Q: What does r²SCAN give for HfTiMo2Si4 (space group Pmm2) (at 6 GPa)?
A: The lattice constant a is 3.141 Å, the lattice constant b is 7.871 Å, the lattice constant c is 4.800 Å, the density is 7.425 g/cm³, the mean distance to the nearest neighbour is 2.567 Å and the shortest distance from Hf to its first shell of neighbours is 2.670 Å.

Task: estimate the revTPSS result for cubic AlRuO₃ (space group #221).
Answer: refractive index at 193 nm 1.952 and extinction coefficient at 193 nm 2.116

Q: What does GFN1-xTB (tight binding) give for ramsdellite titanium dioxide ((100) plane strained biaxially by +2%, remaining dimensions unchanged)?
A: The energy relative to the unstrained cell is 6.148 meV/atom and the mean in-plane stress, positive in tension is 4.758 GPa.

Q: What does HSE give for monoclinic W₃CrO₁₂ (space group #8) (at p = 20 GPa)?
A: The computed band gap is 2.16 eV.